Calculated properties

formula; method; trap depth Et for the first electron [eV]; E_opt of the first trapped electron [eV]; binding energy Eb [eV]
threefold vacancy beside Sr in HfO2 at Δμ(O) = −4 eV; r2SCAN (Freysoldt); 1.34; 2.29; 1.87